r²SCAN predicts that an O atom (bonded to 1 In and 2 Ga; 2.27 Å from the defect) at interstitial H (charge +1; as a hydroxyl; nearest metals Ga at 2.4 Å, Zn at 2.6 Å, Zn at 2.8 Å, Ga at 2.8 Å and In at 3.0 Å) in amorphous phase of In-Ga-Zn-O with 1:1:2 cation stoichiometry (remark: such values missed their lab check; a learned potential made the glass) has an electric quadrupole coupling constant C_Q of the O-17 nucleus of 5.09 MHz and a η (EFG) of 0.31.
LAK on r2SCAN geometries gives an O atom (bonded to 2 In and 1 Ga at 1.86 to 2.11 Å) in amorphous InGaZnO4 of low density (4.75 g/cm³) (defect-free, quenched sample 3) (remark: such values missed their lab check; a learned potential made the glass) an electric quadrupole coupling constant C_Q of the O-17 nucleus of 4.35 MHz.
HSE06 on r2SCAN geometries predicts that an O atom (bonded to 2 Ga and 1 Zn; 3.09 Å from the defect) at interstitial H (charge -1; as a hydroxyl; nearest metals Zn at 2.6 Å, Ga at 2.6 Å, Ga at 2.7 Å, In at 3.3 Å and In at 3.3 Å) in amorphous phase of In-Ga-Zn-O with 1:3:2 cation stoichiometry (remark: such values missed their lab check; a learned potential made the glass; metals trap two of the electrons, and in HSE06 such forms are almost never as stable as charge +1) has an electric quadrupole coupling constant C_Q of the O-17 nucleus of 5.26 MHz.
r2SCAN with semicore states gives an O atom (bonded to 2 In and 1 Zn at 1.98 to 2.08 Å) in amorphous phase of In-Ga-Zn-O with 5:1:6 cation stoichiometry (defect-free quenched configuration #3) (remark: such values missed their lab check; a learned potential made the glass) an electric quadrupole coupling constant C_Q of the O-17 nucleus of 5.11 MHz.
HSE06 on r2SCAN geometries gives an O atom (bonded to 4 In; to 3 In without the defect; 3.09 Å from the defect) at interstitial H (charge +1; as a hydroxyl; nearest metals In at 2.6 Å, In at 2.6 Å, In at 2.7 Å, In at 3.2 Å and In at 3.5 Å) in amorphous In-Ga-Zn oxide (In:Ga:Zn = 4:1:1) (remark: such values missed their lab check; a learned potential made the glass; the structure isn't a minimum in HSE06) an electric quadrupole coupling constant C_Q of the O-17 nucleus of 3.19 MHz.
r²SCAN gives an O atom (bonded to 3 Zn; to 4 Zn without the defect; 2.55 Å from the defect) at an O vacancy holding one H (charge +1; as H on metal; the missing O was bonded to 1 In and 4 Zn; nearest metals Zn at 1.8 Å, Zn at 2.2 Å, In at 2.2 Å, Zn at 2.6 Å and Zn at 2.7 Å) in amorphous In-Zn oxide (In:Zn = 1:5) (remark: such values missed their lab check; a learned potential made the glass) an electric quadrupole coupling constant C_Q of the O-17 nucleus of 3.23 MHz and a η (EFG) of 0.10.
HSE06 on r2SCAN geometries predicts that an O atom (bonded to 2 Ga and 2 Zn at 1.88 to 2.23 Å) in amorphous phase of In-Ga-Zn-O with 2:1:1 cation stoichiometry (defect-free quenched configuration #1) (remark: such values missed their lab check; a learned potential made the glass) has an electric quadrupole coupling constant C_Q of the O-17 nucleus of 1.83 MHz.
HSE06 on r2SCAN geometries predicts that an O atom (of a hydroxyl; neighbours In at 2.16 Å (which has 5 O), In at 2.24 Å (6 O), In at 2.30 Å (6 O); H at 1.020 Å; 1.02 Å from the defect) at interstitial H (charge +1; as a hydroxyl; nearest metals In at 2.3 Å, In at 2.6 Å, In at 2.7 Å, In at 2.7 Å and Ga at 3.0 Å) in amorphous phase of In-Ga-Zn-O with 2:2:1 cation stoichiometry (remark: such values missed their lab check; a learned potential made the glass; includes a lasting rearrangement of the glass; the sign means little, as η is near 1) has an electric quadrupole coupling constant C_Q of the O-17 nucleus of 2.83 MHz and a η (EFG) of 0.66.
r²SCAN predicts that an O atom (bonded to 1 In, 2 Ga and 1 Zn; 2.51 Å from the defect) at an O vacancy holding one H (charge -1; as H on metal; the missing O was bonded to 1 Ga and 3 Zn; nearest metals Zn at 1.7 Å, Zn at 1.8 Å, Zn at 2.3 Å, Ga at 2.8 Å and In at 3.5 Å) in amorphous phase of In-Ga-Zn-O with 1:2:1 cation stoichiometry (remark: such values missed their lab check; a learned potential made the glass; metals trap two of the electrons, and in HSE06 such forms are almost never as stable as charge +1; the sign means little, as η is near 1) has an electric quadrupole coupling constant C_Q of the O-17 nucleus of 2.38 MHz and a η (EFG) of 0.92.
LAK on r2SCAN geometries gives an O atom (bonded to 2 In and 2 Zn; 3.07 Å from the defect) at an O vacancy holding one H (charge +1; as H on metal; the missing O was bonded to 2 Ga and 1 Zn; nearest metals Ga at 1.8 Å, Zn at 2.1 Å, Ga at 2.3 Å, Zn at 2.9 Å and In at 3.2 Å) in amorphous phase of In-Ga-Zn-O with 2:1:2 cation stoichiometry (remark: such values missed their lab check; a learned potential made the glass) an electric quadrupole coupling constant C_Q of the O-17 nucleus of -2.87 MHz.
r2SCAN with semicore states gives an O atom (bonded to 2 In and 1 Zn at 1.92 to 2.06 Å) in amorphous phase of In-Ga-Zn-O with 5:1:3 cation stoichiometry (defect-free quenched configuration #4) (remark: such values missed their lab check; a learned potential made the glass) an electric quadrupole coupling constant C_Q of the O-17 nucleus of 4.61 MHz.
HSE06 on r2SCAN geometries predicts that an O atom (bonded to 3 Ga; 1.62 Å from the defect) at interstitial H (charge +1; as a hydroxyl; nearest metals Ga at 2.4 Å, Ga at 2.6 Å, In at 2.6 Å, Ga at 2.8 Å and Ga at 2.9 Å) in amorphous In-Ga-Zn oxide (In:Ga:Zn = 1:4:1) (remark: such values missed their lab check; a learned potential made the glass; includes a lasting rearrangement of the glass) has an electric quadrupole coupling constant C_Q of the O-17 nucleus of 4.35 MHz.
r²SCAN gives an O atom (bonded to 2 In and 2 Ga at 1.84 to 2.41 Å) in amorphous In-Ga-Zn oxide (In:Ga:Zn = 4:2:3) (defect-free, quenched sample 6) (remark: such values missed their lab check; a learned potential made the glass) an electric quadrupole coupling constant C_Q of the O-17 nucleus of 2.46 MHz and a η (EFG) of 0.69.
HSE06 on r2SCAN geometries gives an O atom (bonded to 1 Ga and 3 Zn; 2.91 Å from the defect) at an O vacancy holding one H (charge -1; as H on metal; the missing O was bonded to 1 Ga and 2 Zn; nearest metals Ga at 1.9 Å, Zn at 2.0 Å, Zn at 2.5 Å, Zn at 3.5 Å and Zn at 3.6 Å) in amorphous In-Ga-Zn oxide (In:Ga:Zn = 1:1:4) (remark: such values missed their lab check; a learned potential made the glass; metals trap two of the electrons, and in HSE06 such forms are almost never as stable as charge +1; includes a lasting rearrangement of the glass) an electric quadrupole coupling constant C_Q of the O-17 nucleus of 3.02 MHz.
HSE06 on r2SCAN geometries gives an O atom (bonded to 3 In and 1 Ga at 1.99 to 2.16 Å) in amorphous In-Ga-Zn oxide (In:Ga:Zn = 10:1:1) (defect-free, quenched sample 2) (remark: such values missed their lab check; a learned potential made the glass) an electric quadrupole coupling constant C_Q of the O-17 nucleus of -2.02 MHz.
r2SCAN with semicore states gives an O atom (bonded to 2 In, 1 Ga and 1 Zn at 1.82 to 2.50 Å) in amorphous phase of In-Ga-Zn-O with 3:1:2 cation stoichiometry (defect-free quenched configuration #7) (remark: such values missed their lab check; a learned potential made the glass) an electric quadrupole coupling constant C_Q of the O-17 nucleus of -3.09 MHz.
LAK on r2SCAN geometries gives an O atom (neighbours Ga at 1.89 Å (which has 4 O), Ga at 1.94 Å (5 O), Zn at 1.99 Å (3 O), Zn at 2.18 Å (4 O); 2.5 Å from the defect) at an O vacancy (charge 0; the missing O was bonded to 1 Ga and 3 Zn; nearest metals Zn at 1.5 Å, Ga at 1.7 Å, Zn at 1.8 Å, Zn at 2.5 Å and Ga at 3.3 Å) in a-GaZnO (Ga:Zn = 1:1) (remark: such values missed their lab check; a learned potential made the glass) an electric quadrupole coupling constant C_Q of the O-17 nucleus of 2.51 MHz and a η (EFG) of 0.58.
LAK on r2SCAN geometries gives an O atom (bonded to 3 Ga at 1.87 to 1.98 Å) in a-InGaO (In:Ga = 1:5) (defect-free quenched configuration #2) (remark: such values missed their lab check; a learned potential made the glass) an electric quadrupole coupling constant C_Q of the O-17 nucleus of 4.37 MHz.
HSE06 on r2SCAN geometries predicts that an O atom (bonded to 4 Zn at 1.94 to 2.22 Å) in a-InZnO (In:Zn = 1:3) (defect-free quenched configuration #4) (remark: such values missed their lab check; a learned potential made the glass) has an electric quadrupole coupling constant C_Q of the O-17 nucleus of 2.82 MHz.